amorphous In-Zn oxide (In:Zn = 1:1), In atom (bonded to 5 O; to 6 O without the defect; 2.02 Å from the defect) at an O vacancy (charge +2; the missing O was bonded to 2 In and 1 Zn; nearest metals In at 2.0 Å, In at 2.1 Å, Zn at 2.8 Å, Zn at 3.3 Å and Zn at 3.5 Å); r²SCAN (remark: such values missed their lab check, which had only other elements; a learned potential made the glass); ¹¹⁵In quadrupole coupling C_Q (eQV_zz/h) -170 MHz; EFG tensor asymmetry 0.71
4H-SiC (P63mc), Be on C's site, 4H polytype, quasi-cubic (k) C site, charge +4, Be relaxed off the site, like an interstitial beside a vacancy; r²SCAN; smallest eigenvalue of the on-site force-constant matrix of Be 8.6 eV/Å²; on-site force constant of Be along the intermediate principal axis 12.6 eV/Å²; on-site IFC of Be (stiffest axis) 12.9 eV/Å²
reaction Al(CH₃)₂* + TaBr₅* → Al(CH₃)₂Br* + TaBr₄* on the Al-terminated Al₃Ta(110) surface; RPBE//rev-vdW-DF2 (remark: this method puts whole depositions too far uphill); energy of reaction with all species adsorbed separately -1.42 eV
P solute at the Σ3 (111)[11̄0] STGB in fcc Rh, area per solute atom of 0.75 nm²; r²SCAN (remark: not checked against measurements; the host has moments that may be an artifact); solute segregation energy at the as-cleaved fracture surface, no redistribution to more stable sites, relative to a substitutional site in bulk Rh (negative means attraction to the surface) -1.28 eV
single P atom adsorbed on Ir(111); GGA-PBEsol (remark: not checked against measurements); adsorption energy referenced to the isolated gas-phase atom (negative if bound) -5.985 eV
amorphous Ta3N5; r2SCAN+rVV10 (remark: a learned potential made the glass); density 10.28 g cm⁻³
gaseous SiF3(StBu)⁺, doublet, cation of: (tert-butanethiolato)trifluorosilane; ωB97X-D3(BJ); Hirshfeld charge q(Si) 0.66 e; partial charge per F atom (Hirshfeld) -0.13 e; Hirshfeld charge on the tert-butanethiolato ligand 0.74 e; net Hirshfeld spin population at the Si site 0.04; Hirshfeld spin population on each F atom 0.01; Hirshfeld spin population on the tert-butanethiolato ligand 0.94
elementary step SiHBr₃* + * → SiHBr₂* + Br* on tetragonal MoSi₂(112) with Si termination; RPBE//rev-vdW-DF2; E_TS relative to the gas-phase reactant 0.81 eV
Au2Be (I4/mmm), r2SCAN structure; r2SCAN+SOC + Boltzmann transport with a constant relaxation time (remark: the same calculation in r2SCAN missed its lab check on Hall coefficients for a constant mean free path; the mean Hall coefficient's sign depends on the scattering that is assumed); ordinary low-field Hall coefficient R_H for B ∥ a at 295 K (negative for electrons) -0.496 ×10⁻¹⁰ m³/C; ordinary Hall coefficient R_0 in the low-field limit (T = 295 K, H ∥ c, negative for electrons) -0.175 ×10⁻¹⁰ m³/C; directional mean of the ordinary Hall coefficient for ω_cτ ≪ 1 at 295 K (R_H < 0 for electrons) -0.389 ×10⁻¹⁰ m³/C
reaction HF + Si(OH)(NH₂)₂(N(SiH₃)₂) → SiF(OH)(NH₂)₂ + SiH₃(NHSiH₃) in aqueous solution, 1 M in pure H2O, no dissociation, no explicit solvent waters; PBE0-D3(BJ)/SMD//B3LYP-D4 (remark: checked against only a few measurements; the continuum hydrates HF too weakly); reaction Gibbs energy Δ_rG at 25 °C -77.9 kJ mol⁻¹
5-cation-layer free-standing R3 HfO₂(111) slab, indexed on a 5.1 × 5.1 × 5.1 Å cell, in-plane lattice relaxed, with areas as cut, bare, faces named by its polarization as cut; r2SCAN+rVV10 (remark: not checked against measurements; the film left that phase as it relaxed, and what it became depends on the search); lower principal in-plane strain from the bulk's lattice (positive if tensile) -1.35 %; higher principal in-plane strain from the bulk's lattice (positive if tensile) 1.03 %; energy gained by relaxing the in-plane lattice 5.9 meV per cation
amorphous In-Zn oxide (In:Zn = 1:3), Zn atom (bonded to 3 O and 1 H; to 4 O without the defect; 1.72 Å from the defect) at an O vacancy holding one H (charge -1; as H on metal; the missing O was bonded to 1 In and 3 Zn; nearest metals Zn at 2.0 Å, Zn at 2.1 Å, Zn at 2.4 Å, In at 2.5 Å and Zn at 3.1 Å); HSE06 on r2SCAN geometries (remark: such values missed their lab check; a learned potential made the glass; it may ionize in a larger cell; metals trap two of the electrons, and in HSE06 such forms are almost never as stable as charge +1; includes a lasting rearrangement of the glass); zinc-67 quadrupolar coupling C_Q 17.9 MHz
appearance of Hf⁺ from gas-phase HfO under electron impact (co-products: O + 2 e⁻); B2GP-PLYP-D3(BJ)//ωB97X-D3(BJ) (remark: not checked against measurements; includes a large, rough spin-orbit shift; an atom's spin-orbit lowering may be too small); thermochemical onset at 0 K 14.98 eV
amorphous In-Ga-Zn-O (In:Ga:Zn = 1:3:2), O atom (bonded to 2 Ga and 1 Zn; 3.01 Å from the defect) at an O vacancy (charge +2; the missing O was bonded to 1 Ga and 2 Zn; nearest metals Zn at 2.4 Å, Zn at 2.6 Å, Ga at 2.8 Å, Ga at 3.4 Å and Ga at 3.4 Å); LAK on r2SCAN geometries (remark: such values missed their lab check; a learned potential made the glass); C_Q(¹⁷O) 4.86 MHz
amorphous Al2O3 with 7.2 OH per nm², bis(cyclopentadienyl)dihydridomolybdenum adsorbed on a full inhibitor layer of (dimethylamino)trimethylsilane (bound by SiMe3(NMe2) + H* → SiC3H9* + C2H7N; 2.7 per nm²), less one molecule per cell,, 1.11 nm² cell; transition-state theory on optB88-vdW//r2SCAN+rVV10 (remark: not checked against measurements; one patch of a glass that a learned potential made; the slab has a lower form; with estimated vibrations); Arrhenius activation energy of molecular desorption at 250 °C 0.97 eV; log10 of the molecular desorption rate constant in s⁻¹ at 150 °C 5.5; log10 of the molecular desorption rate constant in s⁻¹ at 250 °C 7.7; log10 of the molecular desorption rate constant in s⁻¹ at 350 °C 9.2
7 at.% F-doped silica glass (SiOF) modeled as Si₃₆F₈O₆₈, one triplet O2 molecule; PBE0-D3(BJ) on r2SCAN+rVV10 geometries (remark: not checked against measurements; the glass is a bond-switching model; the search can miss sites where the gas takes an electron or reacts); median over 5 cells of the minimum solution energy (relative to the free gas, negative if bound) -0.21 eV
adsorbed Cu monomer at a type-B step (triangular microfacet) on Al(111); transition-state theory on r2SCAN+rVV10 (remark: this method missed its lab check on barriers); jump rate per path over the step edge to the lower terrace at 25 °C 640000 s⁻¹; jump rate per path over the step edge to the lower terrace at 100 °C 1.4e+07 s⁻¹; jump rate per path over the step edge to the lower terrace at 250 °C 4.6e+08 s⁻¹; jump rate per path over the step edge to the lower terrace at 400 °C 3.2e+09 s⁻¹
c-BP, As_B, neutral point defects, number density 1·10²⁰ cm⁻³; HSE06 (partly with r2SCAN force constants) + T-matrix and Boltzmann transport (remark: the same calculation in r2SCAN missed its lab check; rough, as its electronic state depends on the k-points; the force constants are rough); lattice thermal conductivity κ_L at room temperature for a boundary mean free path of 20 nm 26.5 W/m-K; lattice thermal conductivity κ_L at room temperature for a boundary mean free path of 100 nm 55.5 W/m-K; lattice thermal conductivity κ_L at room temperature for a boundary mean free path of 1000 nm 85.2 W/m-K
rutile TiO2 with 1 S for O in 8 formula units, stress-free, space group Cm, the ideal rutile cell's axes a ≤ b, single domain at 0 K and fixed strain; r2SCAN+rVV10 with PBEsol's Born charges and ε∞ (remark: this method missed its lab check; the cell is polar, so this may be a frozen ferroelectric's response; undoped rutile TiO2 comes out much too soft); large-signal permittivity along c over ±1 MV/cm 105; polarization change ΔP along c under an applied field of 1 MV/cm 9.21 μC cm⁻²; charged energy density for a c-axis field of 1 MV/cm 4.63 J/cm³
H/Si(001)-(2×1), H-covered everywhere but the reaction site, reaction SiHCl3(g) → SiHCl2* + Cl* (dissociative adsorption) at neighbouring atoms of two dimers in one row (bare Si and bare Si), A = 2.36 nm² per surface cell; rev-vdW-DF2//r2SCAN+rVV10 (remark: not checked against measurements); E_ads before reaction (negative = bound) -0.42 eV; reaction energy from separated reactants to product -2.59 eV
freestanding Hf₀.₅Zr₀.₅O₂ membrane with (101) faces and 8 cation layers, derived from the polar oIII polymorph (Pca2_1), [001] polar axis, Hf and Zr on alternating atomic planes, H₂O adsorbed on both surfaces at 5 per 37 Å² each; one-shot HSE06 on r2SCAN+rVV10 orbitals and geometries (remark: this method missed its lab check; some molecules are loosely bound and turn easily; sensitive to the arrangement of H; the k-mesh can miss a band edge); IE from the bulk valence band edge (P⁺ face) 5.37 eV; ionisation energy I from bulk E_v at the surface with negative bound charge 9.09 eV
near-interface Si dangling bond with three N back-bonds at Si₃N₄ on both polar faces of GaN, 1.0 Å into amorphous Si₃N₄ from interface 2 (N face, (0001̄), of GaN); HSE (remark: one site in one model; one charge is only metastable; this method missed its lab check); ε_vert(-1→0) − E_VBM(GaN) 2.00 eV; E_relax after vertical transition (-1 → 0) 1.23 eV; ΔQ between the relaxed geometries of charge states 0 and -1 2.3 amu^½ Å
AlMe2Cl adsorbed on α-cristobalite SiO2(101) with 4.9 Si-CH3 per nm², not dissociated, surface concentration 0.61E14 cm-2; RPA+rSE@PBEsol//r2SCAN+rVV10 (remark: not checked against measurements; counts from the monomer, though the vapour can be largely dimers); electronic adsorption energy ΔE_ads, exothermic negative -0.45 eV
orthorhombic Pca2_1 ZrO₂ with Ga and Sc on 6.25% and 6.25% of the cation sites and compensating V_O on 3.12% of the O sites, unstressed, a single quasi-random Zr₂₈Ga₂Sc₂O₆₂ supercell, uniform P reversal in which polar and spacer layers trade places; r2SCAN+rVV10 (remark: this method missed its lab check; the polar phase is strongly distorted; real films switch at far lower fields); intrinsic switching field from the maximum slope of the energy path, forward 6.8 MV/cm; intrinsic coercive field from max. dE/dP along the path, backward switching 5.0 MV/cm